First-principles data

- bare (100)-oriented copper surface, ordered monolayer of the phosphonic acid C4H11O3P (R-PO(OH)2 → RPO3H* + ½ H2, R = butyl), packing density 4.51 molecules/nm², 2 per supercell: optB88-vdW on rev-vdW-DF2 geometries (remark: not checked against measurements; noisy by about 0.05 eV) work function of the uncoated surface 4.83 eV